First-principles data

1. O vacancy with 2 H added, near the interface between amorphous SiO₂ and the amorphous InGaZnO₄ beneath it (model 2), a-SiO₂ side of interface 1, d = 5.7 Å: HISS (remark: one site in one model; not checked against measurements) binding energy against dissociation into 2 free H atoms (positive = bound), with charge 0 conserved 5.38 eV, total energy gain from adding 2 free H atoms, with the Fermi level at the bottom of the conduction band of amorphous InGaZnO₄ 5.38 eV
2. O vacancy with 2 added H atoms near the amorphous HfO₂/amorphous InGaZn₄O₇ interface, a-InGaZn₄O₇ side of interface 2, d = 0.9 Å: HISS (remark: one site in one model; a nearby site is lower; a lower state of another sort isn't counted; a lower structure may be missing; includes a wider rearrangement of the stack; not checked against measurements) binding energy against dissociation into 2 free H atoms (positive = bound), with charge +2 conserved 8.17 eV